Compound & Symmetry & System & Functional & Remark & Result \\
\hline
the aqueous cleavage of the Si-Si bond of SiHF-Si on an edge of a ten-atom cage cut from silicon and capped with H, as on a (100) face (a cluster model of silicon) by HF2⁻ with NH4⁺ & - & 3 further explicit waters, etchant at 1 mol/L, its parts already together, associative path & PBE0-D3(BJ)/SMD//B3LYP-D4 & this method missed its lab check & Gibbs energy of the reactant complex relative to the separated reactants (25 °C) 28.0 kJ/mol; Gibbs energy of the first transition state relative to the separated reactants (Si-F forms and H transfer, 25 °C) 37.9 kJ/mol; Gibbs energy of the first intermediate relative to the separated reactants (adduct, 25 °C) 21.6 kJ/mol; Gibbs energy of the second intermediate relative to the separated reactants (with the bond broken and a new group on the center, 25 °C) 67.9 kJ/mol; Gibbs energy of the third transition state relative to the separated reactants (Si-O forms and H transfer, 25 °C) 67.6 kJ/mol; Gibbs energy of the product complex relative to the separated reactants (25 °C) -62.9 kJ/mol \\
reaction Rh(cod)(Cp)* + H* → Rh(cod)* + CpH* on Rh(211) & - & cod: 1,5-cyclooctadiene & harmonic transition-state theory on optB88-vdW//rev-vdW-DF2 & the same calculation in rev-vdW-DF2 missed its lab check on barriers; an adsorbate's ring lies on the surface, and has nearly left its metal; the saddle is only one stage's, and another may be higher; a lower path, on which other bonds change too, may exist; DFT didn't follow the whole path & log10 of the forward rate constant in s⁻¹ (200 °C, per site at unit coverages) 3.4; log10 of the forward rate constant in s⁻¹ (300 °C, per site at unit coverages) 5.1; log10 of the forward rate constant in s⁻¹ (400 °C, per site at unit coverages) 6.3 \\
the reaction Al(CH3)2Cl* → Al(CH3)2* + Cl* on Al/Co-terminated CoAl(110) precovered with 6.6 CO per nm² & - & 0.91 nm² cell & harmonic transition-state theory on rev-vdW-DF2 & this method missed its lab check on clean surfaces' barriers; may be too fast, as any rise to the separated fragments isn't counted & log10 of the forward rate constant in s⁻¹ (200 °C) 5.8; log10 of the forward rate constant in s⁻¹ (300 °C) 7.0; log10 of the forward rate constant in s⁻¹ (400 °C) 7.9 \\
(CH3)3CNH2* → CH3C(CH2)(CH3)NH2* + H* on Ru(0001) precovered with 2.9 CH2CHCH2/nm² & - & 1.02 nm² cell & r²SCAN+rVV10//rev-vdW-DF2 & the same calculation in rev-vdW-DF2 missed its lab check on clean surfaces' barriers & activation barrier from the adsorbed reactant 0.68 eV; energy of the transition state less that on the clean surface, both relative to the gas 0.57 eV \\
ClF3 adsorbed on GaN(0001) with OH on 3/4 of the top Ga atoms and H2O on the remaining 1/4 & - & coverage 0.95 per nm², reacted: split into OFCl (with O from the surface, unbound) and 2 × F (on Ga), 2 Cl-F bonds opened & RPBE-D3//r²SCAN+rVV10 & not checked against measurements; the slab has an unscreened polarization field; the surface is metastable, as it has a lower form; other products may be lower & reactive adsorption energy from the gas (negative if exothermic) -1.98 eV \\
aqueous cleavage of the Si-Si bond of SiF2-Si on an edge of a ten-atom cage cut from silicon and capped with H, as on a (100) face (a cluster model of silicon) by acid hydrolysis with H3O⁺ & - & 3 further explicit waters, etchant at 1 mol/L, an alternative to the lowest path found, associative path & ωB97M-V/SMD//B3LYP-D4 & this method missed its lab check; rough, as a constrained structure stands in for a saddle; probably too high, as the hydronium must stay beside the bond & Gibbs energy barrier at 25 °C (largest rise from the reactants or any minimum reached first) 134.1 kJ/mol \\
4H-silicon carbide & - & complex formed by B incorporated on the C sublattice and Cl incorporated on the C sublattice (B_C–Cl_C), 4H polytype, charge -1, spin 1/2, on the hexagonal site of C and the quasi-cubic site of C, about C1 symmetry, nucleus: Si with 4 C at 1.89 to 1.90 Å and 1 Si at 2.64 Å, 2.64 Å from the atom with the most spin & HSE06 hybrid DFT & the isotropic part lacks core polarization & principal ²⁹Si hyperfine value (smallest in size) -11.4 MHz; principal ²⁹Si hyperfine value (middle in size) -11.5 MHz; principal ²⁹Si hyperfine value (largest in size) -15.6 MHz \\
a-SiOₓ (x = 1.75, Si40O70 model) & - & one triplet O2 molecule, at one cell's lowest site, centred 3.11 Å from the nearest atom of the undisturbed glass, closest contact O to O 3.08 Å & r²SCAN+rVV10 & not checked against measurements; the glass is a bond-switching model; the search can miss sites where the gas takes an electron or reacts & solution energy (from the free gas, negative if bound) -0.30 eV; zero-point correction to the solution energy 0.02 eV \\
the reactant complex of the gas-phase protolysis GaF3 + CH3CH2OH → Ga(CH3CH2O)F2 + HF & - & singlet & PBE0-D3(BJ)//ωB97X-D3(BJ) & not checked against measurements & enthalpy at 298 K relative to the separated reactants -123.5 kJ/mol \\
ZrSi2 & Cmcm & free-standing 0.42 nm diameter [001] nanowire, 3 atoms per repeat, as ZrSi2 & PBEsol on rescaled r²SCAN geometries & not checked against measurements & excess energy over the bulk crystal (0 K) 2.360 eV/atom; excess energy per nominal surface area (0 K) 2.40 J/m² \\
elementary step Ir(acac)3* → Ir(CH3C(O)CC(CH3)O)(acac)2* + H* on Ir(111) with 11.2 Al nm⁻² preadsorbed & - & 1.61 nm² cell, acac: acetylacetonate & harmonic transition-state theory on RPBE//rev-vdW-DF2 & the surface itself rearranges; the layer rearranges into a higher form than its reference, and a lower one may exist; the search may have missed a lower arrangement of the layer; may be too fast, as any rise to the separated fragments isn't counted; the reactant is unbound in this method, so this means little & log10 of the forward rate constant in s⁻¹ (200 °C) -0.2; log10 of the forward rate constant in s⁻¹ (300 °C) 2.1; log10 of the forward rate constant in s⁻¹ (400 °C) 3.8 \\
antipolar orthorhombic (Pbca) Hf0.5Zr0.5O2 with La on 6.25% of the cation sites and Ta on 6.25% of the cation sites & - & clamped to the polar phase's (001) plane at +2% biaxial strain, in its own lowest orientation, one quasi-random Hf14Zr14La2Ta2O64 cell & r²SCAN+rVV10 & not checked against measurements & energy relative to the polar Pca21 film -17.5 meV per formula unit \\
the reaction MoO2Br2* → MoO2Br* + Br* on Si-terminated Mo3Si(110) precovered with 17.7 Mo per nm² & - & 1.35 nm² cell & rev-vdW-DF2 & - & Mo-Br distance in the transition state (breaking bond) 3.18 Å; magnitude of the transition state's imaginary frequency (rigid slab) 46 cm-1; net Bader charge on the adsorbate in the transition state -2.18 e; zero-point correction to the forward barrier -0.01 eV \\
zinc blende Si0.5Ge0.5 & F-43m, no. 216 & complex formed by B incorporated on the Ge sublattice and a vacant Ge site (B_Ge–Va_Ge), an ordered alloy, net spin 1 μB at charge 0 and 0 μB at charge -1 & DD-r²SCAN & the same atoms are lower as another defect; the spin is unsure; a lower electronic state was found; such values missed their lab check & vertical emission energy if radiative (electron capture at charge 0) 0.41 eV; vertical photoionization energy (hole release from charge 0) 0.69 eV \\
Ti5Si3 & P63/mcm & Bi on Si's site, rich limits set by the pure elements or spontaneous vacancies, ignoring other compounds & r2SCAN meta-GGA & not checked against measurements & solution energy (Ti-rich, Bi from bulk Bi) 0.10 eV; solution energy (Si-rich, Bi from bulk Bi) 2.27 eV \\
bare monoclinic ZrO2(-111) & - & ordered monolayer of the phosphonic acid C12H24F3O3P (R-PO(OH)2 → RPO3H* + H*, R = 12,12,12-trifluorododecyl, H* on a surface anion), 4.51 molecules per nm², 2 per cell & r²SCAN+rVV10 on rev-vdW-DF2 geometries & this kind of calculation missed its lab check; such changes were mostly too negative; a proton has passed between the heads, so the equation gives their average form & change in work function on coating (the step in the vacuum level, with no band bending) 0.87 eV \\